Simulation summary

With r²SCAN, we obtain for a (001)-oriented surface of LiLa$_{3}$HfTiO$_{9}$ (space group #7) a surface formation energy of 0.9 J m-2.
With r²SCAN, we obtain for a (02-21)-oriented surface of ScNiBe$_{2}$ (space group #166) (no spin) a surface formation energy of 1.9 J m-2.
Calculations on a (110)-oriented surface of CuAu-ordered InGaSb$_{2}$ with r2SCAN+rVV10 yield a surface formation energy of 0.7 J m-2.
Calculations on the (01-12) surface of BaMg2Sb2 (space group P-3m1) with r2SCAN+rVV10 yield a surface formation energy of 0.7 J m-2.
Calculations on a (0001)-oriented surface of Sr$_{2}$NiSi (space group #160) with r2SCAN+rVV10 yield a surface formation energy of 0.4 J m-2.
Calculations on the (210) surface of TiBe (space group Pm-3m) with r²SCAN yield a surface formation energy of 2.8 J m-2.
With r²SCAN, we obtain for the (0001) surface of RbK2Na6Sb3 (space group P-3m1) a surface formation energy of 0.3 J m-2.
Calculations on a (310)-oriented surface of Ru$_{2}$O$_{5}$ (space group #15) with r²SCAN yield a surface formation energy of 1.2 J m-2.
Calculations on a (211)-oriented surface of mercury(II) selenide (HgSe) (space group #62) with r2SCAN+rVV10 yield a surface formation energy of 0.4 J m-2.
Calculations on the (10-1) surface of V2O5 (space group C2/m) with r2SCAN+rVV10 (remark: perhaps lowered by a distortion) yield a surface formation energy of 0.2 J m-2.
Calculations on the (110) surface of CaCoH3 (space group Pm-3m) with r²SCAN (remark: may be polar) yield a surface formation energy of 1.4 J m-2.
Calculations on a (01-11)-oriented surface of SnSb$_{4}$Se$_{4}$ (space group #164) with r2SCAN+rVV10 yield a surface formation energy of 0.5 J m-2.
Calculations on a (31-1)-oriented surface of Na(H$_{2}$S)(SeH) (space group #12) with r2SCAN+rVV10 yield a surface formation energy of 0.2 J m-2.
With r²SCAN, we obtain for a (100)-oriented surface of TaFe$_{7}$C (space group #65) a surface formation energy of 2.2 J m-2.
With r²SCAN, we obtain for a (10-11)-oriented surface of Fe$_{7}$Ta$_{3}$O$_{18}$ (space group #149) a surface formation energy of 1.1 J m-2.
Calculations on a (116)-oriented surface of Ca$_{2}$MgMn$_{2}$O$_{2}$N$_{2}$ (space group #139) with r²SCAN (remark: may be polar) yield a surface formation energy of 1.3 J m-2.
With r²SCAN, we obtain for a (001)-oriented surface of LuCo (space group #141) a surface formation energy of 1.4 J m-2.
With r²SCAN, we obtain for a (11-2)-oriented surface of MgMn$_{2}$N$_{2}$ (space group #12) a surface formation energy of 1.2 J m-2.
Calculations on a (111)-oriented surface of silver(I) tellurite (Ag$_{2}$TeO$_{3}$) (space group #14) with r²SCAN yield a surface formation energy of 0.4 J m-2.
With r²SCAN, we obtain for a (001)-oriented surface of ZnHf$_{2}$O$_{5}$ (space group #63) a surface formation energy of 1.1 J m-2.
Calculations on a (111)-oriented surface of antiperovskite MgCo$_{3}$C with PBEsol yield a surface formation energy of 2.5 J m-2.
Calculations on the (110) surface of Cs4Au4InBi (space group I-4) with r²SCAN (remark: perhaps lowered by a distortion) yield a surface formation energy of 0.2 J m-2.
Calculations on a (101)-oriented surface of V$_{3}$Mn$_{20}$C$_{6}$ (space group #139) with r²SCAN yield a surface formation energy of 1.7 J m-2.
With r²SCAN, we obtain for a (310)-oriented surface of Cs$_{2}$AuSn (space group #121) a surface formation energy of 0.1 J m-2.